Computed values

Q: What does TASK give for O_i point defect near the interface of a-HfO2 on a-In3GaZn2O8 (depth 1.0 Å in amorphous HfO2 measured from interface 1, bonds to 1 In and 2 O in the +2 charge state and to 1 Hf, 1 In and 1 Zn in the -2 state) (remark: one site in one model; a metastable level in HSE06; the same calculation in HSE06 missed its lab check)?
A: The 0/-1 trap level above the valence band edge of amorphous In3GaZn2O8 is 0.66 eV.

Q: What does HSE06 give for nitrogen on the oxygen site near the interface of a-Al2O3 on a-In3GaZn2O8 (2.4 Å into the a-In3GaZn2O8 from interface 1) (remark: one site in one model; a metastable level; the glass itself may hold the carrier; includes a wider rearrangement of the stack; its depth differs with its charge; this method missed its lab check)?
A: The +5/+4 trap level above the valence band edge of amorphous In3GaZn2O8 is 2.03 eV.